At the r2SCAN+rVV10 level, SF6 adsorbed on Si(100)-(2×1), with one NH2 and one H on each dimer, and every NH2 on the same side of the row (coverage 0.85 per nm², intact) (remark: at best metastable, as a reacted form is lower in r2SCAN+rVV10) shows a d$_{min}$(F_ads···H_surf), nonbonded of 2.35 Å and a largest-magnitude change in S-F bond length on adsorption (signed) of -0.005 Å. According to r2SCAN+rVV10, SF$_6$ on partially silylated alpha-cristobalite SiO$_2$(101) with 2.4 OSiMe3 and 2.4 OH per nm² (coverage 0.61 per nm², intact) (remark: one of several forms of this termination) has a d$_{min}$(F_ads···H_surf), nonbonded of 2.59 Å and a largest-magnitude change in S-F bond length on adsorption (signed) of 0.004 Å. According to r2SCAN+rVV10, MoF$_6$ at the β-Si$_3$N$_4$(0001) surface with F and NH densities of 6.0 and 6.0 per nm² (coverage 0.67 per nm², intact) (remark: the gap nearly closes, so it's sensitive to the cell and method) has a d$_{min}$(F_ads···H_surf), nonbonded of 2.27 Å and a largest-magnitude change in Mo-F bond length on adsorption (signed) of 0.026 Å.